DFT results

monoclinic GeLaSe₃ [P2₁/c, #14] / r²SCAN+rVV10 / enthalpy of formation: -1.34 eV/atom